Mg3RhCu2 (space group P-3m1), (10-10) surface, 3.8 Å film by BEEF-vdW (remark: doubtful: it includes the strain energy of another functional's geometry) → surface energy 1.2 J/m2